crystal & space group & system & method & remark & result \\
\hline
fluorite-type CoSi2 & Fm-3m & H migration by the interstitial mechanism, path: the lowest for long-range travel & DFT-PBEsol & not checked against measurements & minimum eigenvalue of ΔPij = Pij(saddle) − ⟨Pij(ground state)⟩, averaged over orientations, P being the elastic dipole tensor (positive for expansion) -5.1 eV; intermediate principal value of the saddle-point elastic dipole tensor relative to the orientation-averaged ground state (positive = expansive) 1.7 eV; largest principal value of the saddle-point elastic dipole tensor relative to the orientationally averaged ground-state dipole tensor (positive for lattice expansion) 7.9 eV \\
amorphous Ta2O5 film surface with an areal OH density of 4.7/nm² & - & reaction [C6H5N]H* + Ru(EtCp)2 → [C6H5N]Ru(EtCp)* + EtCpH (Ru(EtCp)2 = bis(ethylcyclopentadienyl)ruthenium) at a full inhibitor layer of aniline (bound by aniline + OH* → C6H6N* + H2O; 3.9 per nm²), less one molecule per cell,, cell footprint 1.27 nm² & optB88-vdW//r²SCAN+rVV10 & not checked against measurements; crowded by its periodic images; one patch of a glass that a learned potential made; the slab has a lower form & activation barrier relative to the adsorbed state 2.64 eV \\
rhodium aluminide (RhAl) & Pm-3m & Va_Al & RPBE & the same calculation in r2SCAN missed its lab check on diffusion in compounds & migration barrier 1.94 eV; activation enthalpy of diffusion, ΔHf + ΔHm, at stoichiometry and 300 °C 2.70 eV \\
the reaction Ru(tmm)* → Ru* + tmm* on Ru(10-11) & - & tmm: trimethylenemethane & RPBE//rev-vdW-DF2 & an earlier saddle may be higher & activation energy from the adsorbed reactant 0.37 eV \\
interstitial O in a stack of amorphous Al2O3 between TaN(001) electrodes with 4.8 more O per nm² & - & 8.8 Å from the electrode's outer plane at interface 2, in the amorphous Al2O3, 8.0×10¹³ per cm² & hybrid DFT (HSE06) & one site in one model & charge state of the defect when the electrode sets the Fermi level -2 e; number of electrons transferred from the defect to the electrode (Bader) -0.78; d_min of the O atom (bond to Al) 1.8 Å; oxygen Bader charge -1.72 e \\
RuAl & Pm-3m & free-standing 1.12 nm thick (111) film, 13 atomic layers, both faces Al-terminated, with 6.5 Cl atoms/nm² adsorbed in an ordered layer on the top face, 300 K, current along [1-21] & RPBE on rescaled r²SCAN geometries & not checked against measurements & ballistic conductance divided by width (Gb/W) 11.7 G₀/nm; area-specific ballistic conductance G_bal/A 0.800 ×10¹⁵ S/m²; specific ballistic conductance (G/A) divided by its bulk value 0.601; (σ/τ)/(σ/τ)_bulk at equal constant τ 0.322; ballistic conductance normalised by that of the bare film for the same transport direction 1.12 \\
reaction H2* → 2 H* on N-terminated ε-TaN(10-11) & - & - & harmonic transition-state theory on r²SCAN+rVV10//rev-vdW-DF2 & the same calculation in rev-vdW-DF2 missed its lab check on barriers; it probably has a faster way to split; no saddle, as the path falls straight to the products; a reactant or product has no intact minimum & log₁₀(k_−1/s⁻¹), reverse step, per site with θ = 1 for each reacting adsorbate, T = 300 °C 1.7 \\
bare W(110) & - & reaction [C5H4N]* + Hf(NEtMe)4 → NEtMe* + [C5H4N]Hf(NEtMe)3* (Hf(NEtMe)4 = tetrakis(ethylmethylamido)hafnium) at a full inhibitor layer of pyridine (bound by pyridine → C5H4N* + ½ H2; 4.7 per nm²), less one molecule per cell,, 1.48 nm² cell & optB88-vdW//r²SCAN+rVV10 & not checked against measurements; from a constrained structure, not a true saddle & TS energy relative to separated reactants 1.95 eV; activation barrier relative to the adsorbed state 3.10 eV \\
reaction SiCl4* → SiCl3* + Cl* on Si-terminated tetragonal MoSi2(112) precovered with 3.2 CH per nm² & - & 1.24 nm² of surface per periodic cell & harmonic transition-state theory on RPBE//rev-vdW-DF2 & the saddle is mainly another motion than the bond's breaking; the reactant is unbound in this method, so this means little & log10(kf/s⁻¹) at 200 °C 6.2; log10(kf/s⁻¹) at 300 °C 7.2; log10(kf/s⁻¹) at 400 °C 8.0 \\
short-circuited NiSi2(111)/wz-Al0.67Sc0.33N(0001)/NiSi2(111) heterostructure with each electrode terminated by its Si plane & - & 8 cation planes thick, ordered alloy with zigzag chains of the rarer cation, fluorite-type NiSi2 strained to fit the film, abrupt single-domain model, at the interface that the polarization points toward & r²SCAN+rVV10 & not checked against measurements & number of contacts from film Al to electrode Si, normalized by interface area 7.2 per nm²; shortest contact distance between film Al and electrode Si atoms 2.62 Å; average Al(film)–Si(electrode) contact distance 2.65 Å; number of contacts from film Sc to electrode Si, normalized by interface area 8.4 per nm²; shortest contact distance between film Sc and electrode Si atoms 2.73 Å; average Sc(film)–Si(electrode) contact distance 3.03 Å \\
SiCl3CH3* dissociation to CH3* + SiCl3* over the Ru/Si-terminated CsCl-type RuSi(110) slab & - & - & rev-vdW-DF2 & DFT didn't follow the whole path; an earlier saddle may be higher; further bonds break past the saddle & breaking C-Si bond distance at the TS 2.86 Å; magnitude of the TS imaginary frequency with the slab atoms held fixed 78 1/cm; net atomic Bader charges summed over the adsorbate in the transition state -0.39 e; E_ZPE(TS) − E_ZPE(IS) -0.05 eV \\
rutile TiO2 with 2 Ti replaced by Ga and 1 oxygen vacancy in a supercell of 8 formula units & - & (110) film, biaxial strain ε = 0%, minimum-energy configuration among those sampled, Cm space group, ideal rutile coordinates with a ≤ b & DFT (LDA) & not checked against measurements; functionals disagree on whether it's polar; for one orientation of the dopants; undoped rutile TiO2 comes out much too soft; includes local shifts around the defects & average polar displacement of Ti along a 0.058 Å; mean Ti polar displacement along the b axis 0.058 Å; mean Ti polar displacement along the c axis 0.071 Å; P_ion (formal charges) 12.1 μC/cm2 \\
free-standing ZrO2 slab (parent phase: monoclinic P21/c, orientation: (-111), cation layers: 5) & - & each surface carrying 1 added H2O per 44 Å² & r²SCAN+rVV10 & this method missed its lab check & specific surface energy (mean of both faces, relative to the crystal and free H2O at 0 K) 0.8 J m-2; adsorption energy per H2O relative to the bare film (negative if favorable) -1.560 eV \\
monoclinic HfO2 & P21/c & Si on Hf's site next to interstitial Cu, in its lowest form at each charge & DFT (r2SCAN) & not checked against measurements & ε(+3/+2) − Ev 0.34 eV; d(ET − EV)/dp, +3/+2 level -13 meV/GPa; pressure coefficient of the energy separation from the (+3/+2) level up to the CBM 19 meV/GPa \\
NH2⁻ + SiH fragmentation channel in DEA to gaseous SiH(NH2) & - & - & ωB97M-V//ωB97X-D3(BJ) & not checked against measurements & thermochemical threshold Eth(0 K) 3.91 eV \\
bare Ir(111) & - & ordered monolayer of the carboxylic acid C19H38O2 (R-COOH → RCOO* + ½ H2, R = octadecyl) & rev-vdW-DF2 & this kind of calculation missed its lab check & surface coverage that minimizes the energy per molecule (out of 3.93, 4.49 and 5.24) 4.49 molecules/nm² \\
amorphous In-Ga-Zn oxide (In:Ga:Zn = 10:1:1) & - & Ga atom (bonded to 5 O at 1.90 to 1.97 Å), defect-free, quenched sample 3 & LAK on r²SCAN geometries & such values missed their lab check; a learned potential made the glass & ⁷¹Ga C_Q 14.8 MHz \\
initially bare TiN(100), then modified (N replaced by O: 1.4 per nm²) & - & recoil ejection of TiO from the surface, kick along the outward normal to the group TiO as a whole with ligands that it shared with its neighbours, which has 4 Ti-N and 4 O-Ti bonds to the surface and whose Ti lies 0.20 Å below the highest atom, 0.71 nm² cell at 0 K & PBEsol on r²SCAN geometries & not checked against measurements & ΔE for removal of neutral TiO to infinity (all atoms frozen) 13.26 eV \\
short-circuited Pt(001)/BaTiO3(001)/Pt(001) capacitor with a tetragonal P4mm film & - & 9 cation planes thick, ending in TiO2, fcc Pt strained to fit the film, abrupt single-domain model, polarity named as it started & PBEsol with a finer k-mesh on r²SCAN+rVV10 geometries & the same calculation in HSE06 missed its lab check; the film is so thin that its interfaces distort its middle; the film lost most of its polarization as it relaxed; carriers spilled into the film in r2SCAN+rVV10, so barriers and fields reflect a pinned band edge, not the interface & electron barrier Φe at the interface with negative bound polarization charge -0.03 eV; electron Schottky barrier height with polarization pointing toward the interface -0.07 eV; hole SBH at the interface on the tail side of the polarization vector 1.80 eV; hole Schottky barrier height with polarization pointing toward the interface 1.85 eV \\
trinickel silicide (Ni3Si) & Pm-3m & at stoichiometry & RPBE + transition-state theory with r²SCAN vibrations & the same calculation in r2SCAN missed its lab check on diffusion in compounds; uses lower magnetic states in which it wasn't relaxed & -d ln D/d(1/kBT) at 300 °C, D being the net-transport (not tracer) diffusivity of Ni 2.30 eV; log10 D_Ni (cm²/s) at 100 °C, net transport, not tracer -31.6; log10 D_Ni (cm²/s) at 300 °C, net transport, not tracer -20.8; log10 D_Ni (cm²/s) at 400 °C, net transport, not tracer -17.8 \\
N_O in amorphous In-Ga-Zn-O (In:Ga:Zn = 3:2:1) & - & O site, first shell in the undefected cell: 2 Ga at 1.98, 2.11 Å + 2 In at 2.12, 2.19 Å & hybrid DFT (HSE06) & a learned potential made the glass; not checked against measurements, and a related check on crystals missed; one site in one model & ΔE for filling V_O with ½N2 (q = 0 → -1, EF = E_CBM, negative if favorable) 0.42 eV; ΔE for filling V_O with ½N2 (q = +2 → -1, EF = E_CBM, negative if favorable) 0.30 eV \\
zinc-blende Si0.5Ge0.5 & - & Si_i, an ordered alloy, charge +1, spin 1/2, about C1 symmetry, nucleus: Si with 1 Si at 2.34 Å and 3 Ge at 2.40 to 2.41 Å, 3.39 Å from the atom with the most spin & hybrid DFT (HSE06) & this charge is never the stable one; sensitive to the k-mesh; the isotropic part lacks core polarization & eigenvalue of A(²⁹Si) closest to zero -28.1 MHz; intermediate-magnitude principal value of the ²⁹Si hyperfine tensor -30.3 MHz; silicon-29 hyperfine interaction along the principal axis of strongest coupling -33.7 MHz \\
initially bare Al(111), after adsorbing 10.9 O per nm² & - & reaction 1/2 O2(g) → O(surface), 0.83 nm² cell & RPBE//r²SCAN+rVV10 & r2SCAN+rVV10 missed its lab check & avg. reaction energy, zero to current coverage -4.18 eV; mean differential reaction energy over the coverage step from 7.3 per nm² to this coverage -4.32 eV \\
Ce(C3H3O4)(H2O)7²⁺ (aq) & - & capped square antiprismatic, doublet, ligand bound by 2 carboxyl O, protonated at carboxyl O; ligand, in any protonation state: malonate & B3LYP-D4/C-PCM with no outer waters & - & highest ν_harm 3841 1/cm \\
gaseous GeF4(thf) & - & name: tetrafluoro(tetrahydrofuran)germanium & binary-encounter-Bethe (BEB) theory on Hartree-Fock orbitals with an ωB97M-V threshold & not checked against measurements & total electron-impact ionization cross section Q_ion(12 eV) 0.0518 Å²; total electron-impact ionization cross section Q_ion(15 eV) 0.410 Å²; total electron-impact ionization cross section Q_ion(20 eV) 2.52 Å²; total electron-impact ionization cross section Q_ion(30 eV) 7.73 Å²; total electron-impact ionization cross section Q_ion(50 eV) 13.3 Å²; total electron-impact ionization cross section Q_ion(70 eV) 15.4 Å² \\
gas-phase H-loss channel CHClBr2⁻ → CClBr2⁻ + H (parent anion made up of loosely bound fragments) & - & - & ωB97M-V//ωB97X-D3(BJ) & not checked against measurements & dissociation energy (T = 0 K) 3.02 eV \\
Ga2O3 with an amorphous structure & - & O atom (bonded to 3 Ga at 1.90 to 1.93 Å) (the higher in coupling of 2 such), non-defective cell, melt-quench realization 2 & LAK on r²SCAN geometries & such values missed their lab check; a learned potential made the glass & ¹⁷O NMR quadrupolar coupling parameter C_Q 6.17 MHz \\
3C-SiC:As (F-43m, [As] = 1.8×10²¹ cm⁻³, 3.7% of C sites) & - & periodic impurity array (q = 0), undoped r2SCAN latt. params., site sym. -43m & DFT (r2SCAN) & not checked against measurements & interatomic distance from As averaged over its first nearest neighbors (1NN) 2.175 Å; As offset from the regular lattice position 0.00 Å; average first-shell distance around the replaced atom in the undoped lattice 1.887 Å \\
surface reaction CH2NH_ads → CH2N_ads + H_ads on C54-type TiSi2(131) terminated by both Si and Ti atoms (axis convention a < b < c) & - & - & RPBE//rev-vdW-DF2 & not checked against measurements & reaction energy with each species adsorbed separately -0.10 eV \\
gas-phase dissociative ionization e⁻ + InHEt → InH⁺ + C2H5 + 2 e⁻ & - & - & ωB97M-V//ωB97X-D3(BJ) & not checked against measurements & thermochemical threshold Eth(0 K) 8.94 eV \\
Hf0.5Zr0.5O2 (polar orthorhombic Pca2₁) doped with Sr on 9.38% of the cation sublattice and charge-balanced by vacancies on 4.69% of O sites & - & no applied stress, random alloy modelled by one Zr15Hf14Sr3O61 SQS, single-domain, axis convention: 1 the longest axis, 3 parallel to P on the fluorite-referenced branch & r²SCAN+rVV10 & not checked against measurements & piezoelectric stress coefficient e33 -1.26 C/m²; piezoelectric stress coefficient e31 -0.47 C/m²; piezoelectric stress coefficient e32 -1.12 C/m²; piezoelectric stress coefficient e15 0.23 C/m²; piezoelectric stress coefficient e24 0.65 C/m² \\
ZrO2 (polar orthorhombic Pca2₁) doped with Ca on 3.12% of the cation sublattice and charge-balanced by vacancies on 1.56% of O sites & - & ε_biax = -2%, (001) film, one Zr31CaO63 SQS, monodomain, axes: 1 long, 3 along P (P = 0 in fluorite) & r²SCAN+rVV10 & not checked against measurements & piezoelectric stress coefficient e31 -0.51 C/m²; piezoelectric stress coefficient e32 -2.03 C/m²; piezoelectric stress coefficient e15 -0.01 C/m²; piezoelectric stress coefficient e24 0.80 C/m² \\